Within r2SCAN+rVV10, a top La atom (originally bonded to 9 F) carrying 1 CH3COO (the surface has 1 F fewer) on LaF3(0001) (1.33 nm² cell) is found to have a q<sub>Bader</sub>(La) of 2.39 e, a total Bader charge of the ligands of -0.77 e, an outward displacement of the La atom of 0.10 angstrom, a smallest bond length linking the lanthanum atom to the surface of 2.41 angstrom and a number of surface bonds retained by the La atom of 8.

Within r2SCAN+rVV10, a top La atom (originally bonded to 8 Cl) carrying 2 py (py = pyridine) on LaCl<sub>3</sub> (10-10) (1.96 nm² cell) (remark: a state may be metastable) is found to have a q<sub>Bader</sub>(La) of 2.19 e, a total Bader charge of the ligands of 0.12 e, an outward displacement of the La atom of 0.72 angstrom, a smallest bond length linking the lanthanum atom to the surface of 2.93 angstrom and a number of surface bonds retained by the La atom of 7.

The point defect La<sub>Li</sub> in LiNbO3-type lithium metatantalate was studied in r²SCAN, where its Bader charge of the La atom in charge state +2 equals 2.12 e.

The point defect La<sub>Mg</sub> in B1 magnesia was studied in r²SCAN, where its Bader charge of the La atom in charge state +1 equals 1.93 e.

Within r2SCAN+rVV10, the point defect La<sub>Mo</sub> in rhombohedral molybdenum(IV) sulfide (remark: this charge state isn't settled) is found to have a Bader charge of the La atom in charge state -1 of 1.57 e.

La substituting for Mo in an amorphous SiO<sub>2</sub> capacitor with Mo(110) electrodes and 1.8 additional O atoms per nm² (1.6 Å from the electrode's outer plane at interface 1, at a site bonded to 6 Mo + 2 O, 8.9×10¹³ per cm²) was studied in LAK (remark: one site in one model; the defect moves or rebonds away from this site), where its Bader partial charge of La equals 1.79 e.

Within r²SCAN, La on Zr's site in HfZrO4 (Cmmm) is found to have a Bader charge of the La atom in charge state -1 of 2.16 e.